| compound | case | theory | remark | mean harmonic wavenumber weighted by IR intensity [cm^-1] | anharmonic frequency (Morse estimate) [cm^-1] | harmonic frequency with H replaced by D [cm^-1] |
|---|---|---|---|---|---|---|
| amorphous SiO₂ surface with 4.1 OH groups per nm² | band of the antisymmetric C-H stretch of CH3 bonded to N (the higher in wavenumber of 2 such; 2 modes per cell) at the reacting site before the step O-H* + (O)2Hf(C5H5)(NMe2)* → (O)3Hf(C5H5)* + HNMe2 (earlier: HfCp(NMe2)3 binds at O-H and loses NMe2 as HNMe2, then the grafted group loses NMe2 as HNMe2 to another O-H), 1.5 nm² cell | r2SCAN+rVV10 | such values missed their lab check in r2SCAN+rVV10; one small patch, and a learned potential made the glass | 3066 | 2935 | 2271 |